Computed values

Q: What does r2SCAN give for the 99Ru nuclear gamma resonance (NGR) spectrum of tetragonal ordered Hf0.5Zr0.5Ru [P4/mmm]?
A: The isomer shift against Ru metal (Ru) is -0.07 mm/s, the quadrupole coupling (Ru) is 0.07 mm/s, the field gradient Vzz (Ru) is 0.87 ×10²¹ V/m² and the field gradient's asymmetry (Ru) is 0.84.

Q: What does r2SCAN give for the 99Ru Mössbauer spectrum of LiAc2RuO6 [C2/m]?
A: The isomer shift against Ru metal (Ru) is 0.11 mm/s, the quadrupole coupling (Ru) is 0.05 mm/s, the field gradient Vzz (Ru) is 0.61 ×10²¹ V/m² and the field gradient's asymmetry (Ru) is 0.67.

Q: What does r2SCAN give for the 99Ru Mössbauer spectrum of CaRuN3 [P2/m]?
A: The isomer shift against Ru metal (Ru) is -0.15 mm/s, the quadrupole coupling (Ru) is -0.74 mm/s, the field gradient Vzz (Ru) is -9.57 ×10²¹ V/m² and the field gradient's asymmetry (Ru) is 0.32.

Task: estimate the r2SCAN result for the 99Ru nuclear gamma resonance (NGR) spectrum of tetragonal NbMnRu2 [P4/mmm].
Answer: isomer shift against Ru metal (Ru) -0.10 mm/s, quadrupole coupling (Ru) -0.41 mm/s, field gradient Vzz (Ru) -5.32 ×10²¹ V/m² and field gradient's asymmetry (Ru) 0.08

Task: estimate the r2SCAN result for the 99Ru Mössbauer spectrum of RuPd4 [I4/m].
Answer: isomer shift against Ru metal (Ru) -0.28 mm/s, quadrupole coupling (Ru) -0.05 mm/s, field gradient Vzz (Ru) -0.66 ×10²¹ V/m² and field gradient's asymmetry (Ru) 0.05

Q: What does r2SCAN give for the 99Ru nuclear gamma resonance (NGR) spectrum of rhombohedral Nb2V3Ru [R-3m]?
A: The isomer shift against Ru metal (Ru) is 0.38 mm/s, the quadrupole coupling (Ru) is 0.13 mm/s, the field gradient Vzz (Ru) is 1.65 ×10²¹ V/m² and the field gradient's asymmetry (Ru) is 0.00.

Q: What does r2SCAN give for the 99Ru nuclear gamma resonance (NGR) spectrum of tetragonal Y2RuCuC [P4/mmm]?
A: The isomer shift against Ru metal (Ru) is 0.05 mm/s, the quadrupole coupling (Ru) is -2.35 mm/s, the field gradient Vzz (Ru) is -30.4 ×10²¹ V/m² and the field gradient's asymmetry (Ru) is 0.00.

Q: What does r2SCAN give for the 99Ru nuclear gamma resonance (NGR) spectrum of tetragonal ScTiRu2 [P4/mmm]?
A: The isomer shift against Ru metal (Ru) is -0.04 mm/s, the quadrupole coupling (Ru) is 0.03 mm/s, the field gradient Vzz (Ru) is 0.44 ×10²¹ V/m² and the field gradient's asymmetry (Ru) is 0.00.

Q: What does r2SCAN give for the 99Ru Mössbauer spectrum of WCoRuIr [Pmmm]?
A: The isomer shift against Ru metal (Ru) is -0.02 mm/s, the quadrupole coupling (Ru) is 0.30 mm/s, the field gradient Vzz (Ru) is 3.82 ×10²¹ V/m² and the field gradient's asymmetry (Ru) is 0.06.

Task: estimate the r2SCAN result for the 99Ru nuclear gamma resonance (NGR) spectrum of tetragonal Sc5RuRh4 [P4/mmm].
Answer: isomer shift against Ru metal (Ru) -0.11 mm/s, quadrupole coupling (Ru) 0.25 mm/s, field gradient Vzz (Ru) 3.27 ×10²¹ V/m² and field gradient's asymmetry (Ru) 0.00

Task: estimate the r2SCAN result for the 99Ru nuclear gamma resonance (NGR) spectrum of monoclinic TlNiRu2O8 [C2/m].
Answer: isomer shift against Ru metal (Ru) 0.53 mm/s, quadrupole coupling (Ru) -0.26 mm/s, field gradient Vzz (Ru) -3.37 ×10²¹ V/m² and field gradient's asymmetry (Ru) 0.48

Q: What does r2SCAN give for the 99Ru Mössbauer spectrum of Gd2RuO6 [C2/c]?
A: The isomer shift against Ru metal (Ru) is 0.37 mm/s, the quadrupole coupling (Ru) is -1.40 mm/s, the field gradient Vzz (Ru) is -18.1 ×10²¹ V/m² and the field gradient's asymmetry (Ru) is 0.83.

Task: estimate the r2SCAN result for the 99Ru nuclear gamma resonance (NGR) spectrum of tetragonal La3Ru2Cu [P4/mmm].
Answer: isomer shift against Ru metal (Ru) -0.03 mm/s, quadrupole coupling (Ru) 0.19 mm/s, field gradient Vzz (Ru) 2.45 ×10²¹ V/m² and field gradient's asymmetry (Ru) 0.00

Q: What does r2SCAN give for the 99Ru nuclear gamma resonance (NGR) spectrum of tetragonal Sc2Ru2Ga [P4/mbm]?
A: The isomer shift against Ru metal (Ru) is -0.13 mm/s, the quadrupole coupling (Ru) is 0.57 mm/s, the field gradient Vzz (Ru) is 7.39 ×10²¹ V/m² and the field gradient's asymmetry (Ru) is 0.55.

Task: estimate the r2SCAN result for the 99Ru nuclear gamma resonance (NGR) spectrum of tetragonal CrRuIr2 [P4/mmm].
Answer: isomer shift against Ru metal (Ru) -0.06 mm/s, quadrupole coupling (Ru) -0.12 mm/s, field gradient Vzz (Ru) -1.50 ×10²¹ V/m² and field gradient's asymmetry (Ru) 0.00

Task: estimate the r2SCAN result for the 99Ru nuclear gamma resonance (NGR) spectrum of orthorhombic Mg2MnRuAs2 [Ibam].
Answer: isomer shift against Ru metal (Ru) -0.66 mm/s, quadrupole coupling (Ru) 0.22 mm/s, field gradient Vzz (Ru) 2.79 ×10²¹ V/m² and field gradient's asymmetry (Ru) 0.17

Task: estimate the r2SCAN result for the 99Ru nuclear gamma resonance (NGR) spectrum of rhombohedral Ra4La2RuSbO12 [R-3m].
Answer: isomer shift against Ru metal (Ru) 0.07 mm/s, quadrupole coupling (Ru) 0.01 mm/s, field gradient Vzz (Ru) 0.159 ×10²¹ V/m² and field gradient's asymmetry (Ru) 0.36

Task: estimate the r2SCAN result for the 99Ru nuclear gamma resonance (NGR) spectrum of orthorhombic Ta14NbRu [Cmmm].
Answer: isomer shift against Ru metal (Ru) 0.01 mm/s, quadrupole coupling (Ru) -0.13 mm/s, field gradient Vzz (Ru) -1.71 ×10²¹ V/m² and field gradient's asymmetry (Ru) 0.64

Q: What does r2SCAN give for the 99Ru nuclear gamma resonance (NGR) spectrum of tetragonal Ru4Rh4Pt [I4/mmm]?
A: The isomer shift against Ru metal (Ru) is -0.01 mm/s, the quadrupole coupling (Ru) is -0.03 mm/s, the field gradient Vzz (Ru) is -0.33 ×10²¹ V/m² and the field gradient's asymmetry (Ru) is 0.27.

Task: estimate the r2SCAN result for the 99Ru nuclear gamma resonance (NGR) spectrum of cubic MgNbRuIn [F-43m].
Answer: isomer shift against Ru metal (Ru) -0.26 mm/s and quadrupole coupling (Ru) 0.00 mm/s

Task: estimate the r2SCAN+rVV10 result for the 99Ru nuclear gamma resonance (NGR) spectrum of trigonal LiTlRuBr6 [P312].
Answer: isomer shift against Ru metal (Ru) -0.52 mm/s, quadrupole coupling (Ru) -1.44 mm/s, field gradient Vzz (Ru) -18.7 ×10²¹ V/m² and field gradient's asymmetry (Ru) 0.00

Q: What does r2SCAN give for the 99Ru Mössbauer spectrum of CoRuP4 [P2/m]?
A: The isomer shift against Ru metal (Ru) is -0.22 mm/s, the quadrupole coupling (Ru) is 1.33 mm/s, the field gradient Vzz (Ru) is 17.2 ×10²¹ V/m² and the field gradient's asymmetry (Ru) is 0.91.

Task: estimate the r2SCAN result for the 99Ru nuclear gamma resonance (NGR) spectrum of monoclinic Mn5Ru [C2/m].
Answer: isomer shift against Ru metal (Ru) -0.15 mm/s, quadrupole coupling (Ru) 0.15 mm/s, field gradient Vzz (Ru) 1.98 ×10²¹ V/m² and field gradient's asymmetry (Ru) 0.50

Task: estimate the r2SCAN result for the 99Ru nuclear gamma resonance (NGR) spectrum of trigonal BaRuTeO6 [P312].
Answer: isomer shift against Ru metal (Ru) -0.25 mm/s, quadrupole coupling (Ru) -1.43 mm/s, field gradient Vzz (Ru) -18.5 ×10²¹ V/m² and field gradient's asymmetry (Ru) 0.00

Q: What does r2SCAN give for the 99Ru nuclear gamma resonance (NGR) spectrum of tetragonal YRuIrSi2 [I-4m2]?
A: The isomer shift against Ru metal (Ru) is -0.34 mm/s, the quadrupole coupling (Ru) is 0.08 mm/s, the field gradient Vzz (Ru) is 1.00 ×10²¹ V/m² and the field gradient's asymmetry (Ru) is 0.00.

Q: What does r2SCAN give for the 99Ru nuclear gamma resonance (NGR) spectrum of ReB2-type RuB2 [P63/mmc]?
A: The isomer shift against Ru metal (Ru) is -0.22 mm/s, the quadrupole coupling (Ru) is -0.35 mm/s, the field gradient Vzz (Ru) is -4.53 ×10²¹ V/m² and the field gradient's asymmetry (Ru) is 0.00.

Q: What does r2SCAN give for the 99Ru nuclear gamma resonance (NGR) spectrum of orthorhombic V4WRu [Cmmm]?
A: The isomer shift against Ru metal (Ru) is 0.19 mm/s, the quadrupole coupling (Ru) is 0.18 mm/s, the field gradient Vzz (Ru) is 2.34 ×10²¹ V/m² and the field gradient's asymmetry (Ru) is 0.72.

Q: What does r2SCAN give for the 99Ru nuclear gamma resonance (NGR) spectrum of tetragonal La2RuRhB2N2 [P-4m2]?
A: The isomer shift against Ru metal (Ru) is -0.08 mm/s, the quadrupole coupling (Ru) is 0.98 mm/s, the field gradient Vzz (Ru) is 12.6 ×10²¹ V/m² and the field gradient's asymmetry (Ru) is 0.00.

Q: What does r2SCAN+rVV10 give for the 99Ru nuclear gamma resonance (NGR) spectrum of cubic Cs2RuCl6 [Fm-3m]?
A: The isomer shift against Ru metal (Ru) is -0.38 mm/s, the quadrupole coupling (Ru) is 1.65 mm/s, the field gradient Vzz (Ru) is 21.2 ×10²¹ V/m² and the field gradient's asymmetry (Ru) is 0.14.

Task: estimate the r2SCAN+rVV10 result for the 99Ru Mössbauer spectrum of Zr6RuCl15 [Im-3m].
Answer: isomer shift against Ru metal (Ru) 0.83 mm/s and quadrupole coupling (Ru) 0.00 mm/s

Task: estimate the r2SCAN result for the 99Ru nuclear gamma resonance (NGR) spectrum of orthorhombic CeRu2CP [Cmcm].
Answer: isomer shift against Ru metal (Ru) -0.27 mm/s, quadrupole coupling (Ru) 0.23 mm/s, field gradient Vzz (Ru) 3.02 ×10²¹ V/m² and field gradient's asymmetry (Ru) 0.91

Task: estimate the r2SCAN+rVV10 result for the 99Ru Mössbauer spectrum of InRuI6 [C2].
Answer: isomer shift against Ru metal (Ru) -0.71 mm/s, quadrupole coupling (Ru) -1.26 mm/s, field gradient Vzz (Ru) -16.2 ×10²¹ V/m² and field gradient's asymmetry (Ru) 0.06